First-principles data

Task: estimate the DD-r2SCAN result for Br on O's site in monoclinic HfO2 [P21/c] (on the O site with 3 Hf neighbours at a mean 2.08 Å, net spin 1 μB at charge 0 and 0 μB at charge -1) (remark: such values missed their lab check).
Answer: vertical photoionization energy (electron release from charge -1) 1.23 eV

Task: estimate the HISS result for substitutional As on the O site in β-Ga2O3 (O site, CN = 4 (Ga), d_avg = 2.01 Å, M = 0 μB (q = +5), 1 μB (q = +4)) (remark: it has rearranged away from the named sites; the same atoms are lower as another defect; one charge is never the lowest (negative U); an unsure charge correction; such values missed their lab check).
Answer: vertical photoionization energy (electron release from charge +4) 4.52 eV